Calculated properties

At the MACE-MPA-0 (machine-learned potential) level, the (100) surface of Ru3Ir [Pmmn] (8.5 Å film) shows a surface energy γ of 2.63 J/m².
According to DFT-r2SCAN, a (010)-oriented surface of Pd₂NiTe₆ [C2/m] (4.0 Å thin film) has a surface energy γ of 0.39 J/m².
According to MS0, the (100) surface of LaIr2GeP [P4/nmm] (4.1 Å film) (remark: doubtful: it includes the strain energy of another functional's geometry) has a surface energy γ of 1.29 J/m².
According to rMS-RPBEl, a (110)-oriented surface of Cu₇Al₃ [C2/m] (14.3 Å thin film) (remark: doubtful: it includes the strain energy of another functional's geometry) has a surface energy γ of 1.64 J/m².
According to r2SCAN+SOC, the (001) surface of HfTi2Sb [Cmcm] (7.8 Å film) (remark: doubtful: it includes the strain energy of another functional's geometry) has a surface energy γ of 1.88 J/m².
According to DFT-r2SCAN, the (101) surface of Ba4Mg3 [I4/mmm] (12.5 Å film) (remark: doubtful: it includes the strain energy of another functional's geometry) has a surface energy γ of 0.53 J/m².
At the DFT-r2SCAN level, a (112̄0)-oriented surface of LaLuO₃ [P3m1] (5.6 Å thin film) shows a surface energy γ of 1.32 J/m².
According to DFT-PBEsol, a (101)-oriented surface of ScMn₂Ga₄ [I4/mmm] (7.9 Å thin film) has a surface energy γ of 1.48 J/m².